* cubic Ge in Fd-3m, Au interstitial at the (111) intrinsic stacking fault, charge +1, relative to its lowest site in the bulk: r2SCAN (VASP) (remark: not checked against measurements) E_site at d = 4.6 Å from the fault center (next to 10 Ge) 0.228 eV
* CdSe in P63mc, Cl on Se's site at the I2 stacking fault on (0001), charge +1, relative to its site in the bulk on the polar fault's lower-energy side: HSE06 on r2SCAN geometries (VASP) (remark: not checked against measurements; uncertain by about 0.01 eV from the potential step across the fault) relative defect energy ΔE at a cubic (k) site 0.4 Å from the fault mid-plane towards the anion-polar face 0.027 eV, segregation energy in a cubic-stacked layer 3.1 Å from the fault centre towards the cation face 0.054 eV, relative defect energy ΔE at a hexagonal (h) site 4.0 Å from the fault mid-plane towards the anion-polar face -0.003 eV